Q: What does DFT (r2SCAN) give for Nb₄Mo₈IrRh₃ (Cm)?
A: The d_min(Mo–first shell) is 2.500 Å and the maximum first-shell bond length around molybdenum is 3.167 Å.

Task: estimate the r2SCAN+D3(BJ) result for TiMo3Se5Te3 (Cm).
Answer: d_min(Mo–first shell) 2.522 Å and maximum first-shell bond length around molybdenum 2.784 Å

Q: What does DFT (r2SCAN) give for Nb₂TaMo₆ (C2/m)?
A: The d_min(Mo–first shell) is 2.742 Å and the maximum first-shell bond length around molybdenum is 2.787 Å.

Task: estimate the DFT (r2SCAN) result for Mo₂S₃ (P2₁/m).
Answer: d_min(Mo–first shell) 2.321 Å and maximum first-shell bond length around molybdenum 2.831 Å

Q: What does DFT (r2SCAN) give for wolframite-type MnMoO₄ (-2.25% biaxial strain in the (001) plane) (remark: doubtful)?
A: The d_min(Mo–first shell) is 1.793 Å and the maximum first-shell bond length around molybdenum is 2.147 Å.

Task: estimate the r2SCAN+D3(BJ) result for MoSeTe (Pm).
Answer: d_min(Mo–first shell) 2.521 Å and maximum first-shell bond length around molybdenum 2.880 Å

Task: estimate the DFT (r2SCAN) result for SrV₂MoO₈ (C2/m).
Answer: d_min(Mo–first shell) 1.973 Å and maximum first-shell bond length around molybdenum 1.973 Å